Compound  Symmetry  System  Method  Remark  Distance from the Pb atom to its nearest neighbour, P (charge 0) [Å]  Displacement of the Pb atom from the lattice site (charge 0) [Å]  Distance from the Pb atom to its nearest neighbour, P (charge -1) [Å]  Displacement of the Pb atom from the lattice site (charge -1) [Å]
InAl3P4  P-43m  Pb on Al's site, an ordered alloy  r2SCAN  this charge state isn't settled  2.68  0.00  2.74  0.17